* a-InGaZnO₄ (low density, 5.53 g/cc), O atom (of a hydroxyl; neighbours Zn at 1.94 Å (which has 4 O), Zn at 2.12 Å (4 O), In at 2.32 Å (5 O); H at 0.995 Å; 0.99 Å from the defect) at interstitial H (charge -1; as a hydroxyl; nearest metals Zn at 2.3 Å, Zn at 2.4 Å, Ga at 3.0 Å, In at 3.0 Å and Zn at 3.0 Å): HSE06 on r2SCAN geometries (remark: such values missed their lab check; a learned potential made the glass; metals trap two of the electrons, and in HSE06 such forms are almost never as stable as charge +1; includes a lasting rearrangement of the glass; the sign means little, as η is near 1) C_Q (e²qQ/h) of ¹⁷O -4.74 MHz, asymmetry parameter of the nuclear quadrupole interaction 0.94